{"compound": "Pd4MgO8", "space_group": "R-3m", "system": "shear strain of +3.6% between the [11-20] and [1-100] directions", "method": "MS-PBEl", "remark": "doubtful: the cells may differ in a second way, such as a distortion that only some of them made, so their differences needn't come from the stated change", "density of states N(E) averaged over approximately EF ± 0.4 eV [states/eV per atom]": 0.431}